DFT results

Task: estimate the hybrid DFT (HSE06) result for S hopping along O-Si⁴⁺-O in amorphous SiO2, model C (around 144: Si-O-Si 165° and 142°) at -1.4% strain.
Answer: formation energy relative to the atom in crystalline Si 2.17 eV and energy change in the hop -0.792 eV

Q: What does HSE06 (VASP, on relaxed structures, arrangements: 3) give for P hopping along O-Si⁴⁺-O at a Si(110)/SiO2 interface, model C (around 23: Si-O-Si 140° and 130°)?
A: The formation energy relative to the atom in crystalline Si is 3.38 eV and the energy change in the hop is -0.239 eV.

Q: What does PET-MAD (a learned potential) give for the Tl hop via O-Si⁴⁺-O (Si(110)/SiO2 interface, model A, around site 12, ∠Si-O-Si 131°/129°, strain -1.2%)?
A: The formation energy relative to the atom in crystalline Si is -2.05 eV and the energy change in the hop is -0.0369 eV.

Task: estimate the r2SCAN (VASP, on a learned potential's structure) result for O diffusion along the Si²⁺-NH-Si⁴⁺ path with NH in place of the bridging O (across 22, Si-O-Si bond angle 151°) in Si(001)/SiO2 interface model B at a strain of +3.0%.
Answer: formation energy relative to the atom in crystalline Si 2.28 eV and migration barrier 1.78 eV